- tetragonal lead titanium oxide in P4mm, No. 99, biaxially strained by +0.8% in the (001) plane: optB88-vdW strain energy Es 0.766 meV per atom, average in-plane normal stress (+ tensile, − compressive) 1.417 GPa
- α-gallium(III) nitride, biaxially strained by -2.25% in the (0001) plane: GFN1-xTB (tight binding) strain energy Es 9.207 meV per atom, average in-plane normal stress (+ tensile, − compressive) -5.228 GPa
- α-GeTe in R3m, +0.8% biaxial strain in the (0001) plane: MACE-MPA-0 (machine-learned potential) strain energy Es 0.777 meV per atom, average in-plane normal stress (+ tensile, − compressive) 0.544 GPa
- ZnMgSe₂ in P3m1, No. 156, biaxially strained by -1% in the (0001) plane: SevenNet-l3i5 (machine-learned potential) strain energy Es 1.369 meV per atom, average in-plane normal stress (+ tensile, − compressive) -0.868 GPa